{"formula": "Ti4Nb3Mo2", "sg": "P-1", "xc": "PBEsol", "magnetization M [Bohr magnetons per atom]": 0.00}